DFT results

Task: estimate the PBE+D3(BJ) result for Pb substituting for In (next to 6 Te) in In4Te3 [R-3m] (1 in 16) (remark: doubtful: it includes the strain energy of another functional's geometry).
Answer: substitution energy E_sub -0.14 eV